We ran r2SCAN on KPt4Si4 (I422, tetragonal) and found that its bulk modulus is 136 GPa. When the (331) face of Rh2ZnGa (Fm-3m, cubic) is calculated with r2SCAN, the surface energy is 2.08 J/m2. We ran r2SCAN on potassium lanthanum fluoride (KLaF4) (Pnma, orthorhombic) and found that its net moment is 0.00 μB/atom. When interstitial H in kagome FeSn (P6/mmm) is calculated with r2SCAN, the binding energy of one added H atom is -0.06 eV and the volume that one added H atom takes up is 0.2 Å³. We ran r2SCAN on the (20-1) face of Ba24AgN8F23 (Cm, monoclinic) (remark: may be polar) and found that its surface energy is 0.27 J/m2. We ran r2SCAN+rVV10 on Rb2Ni9In2Sn5 (P-3m1, trigonal) and found that its energy of formation is -0.17 eV/atom. We ran r2SCAN on ZrTaOs2 (Fm-3m, cubic) and found that its energy of formation is -0.43 eV/atom. We ran r2SCAN+rVV10 on Va_O[0] in yttrium orthovanadate (YVO4) (I41/amd, tetragonal) and found that its change of the net moment by a vacancy is 0.00 μB. When the (02-21) face of Mg2RhV3O8 (R-3m, rhombohedral) is calculated with RPBE, the adsorption energy of C by RPBE is 3.28 eV. We ran r2SCAN+U on FeAlO3 (R-3, rhombohedral) and found that its theoretical least direct gap is 2.51 eV. When TiFeIrAl (F-43m, cubic) is calculated with r2SCAN, the density is 10.20 g/cm³, the energy above competing phases is -61 meV/atom and the cohesive energy is 5.81 eV/atom. When Zn2InNbN4 (Pm, monoclinic) is calculated with r2SCAN+rVV10, the shear modulus is 66 GPa and the Young's modulus is 175 GPa.